Simulation summary

## diffusion of hydrogen along the Σ3 (112)[1-10] symmetrical tilt grain boundary in face-centered cubic copper
DFT (PBEsol) results
remark: the same calculation in r2SCAN missed its lab check
H interstitial migration barrier along [1-10]: 0.18 eV
H interstitial migration barrier along [11-1]: 0.49 eV

## H diffusion along the coherent interface of Ir(111) with Ru(0001), surface cell ratio 1:1, misorientation 0°, Ru strain ε1 = 0.5%, ε2 = 0.5%
DFT (PBEsol) results
remark: the same calculation in r2SCAN missed its lab check; an idealized interface; the defect probably lies lower away from the interface
H interstitial migration barrier along [-101]: 0.47 eV
H interstitial migration barrier along [1-21]: 0.47 eV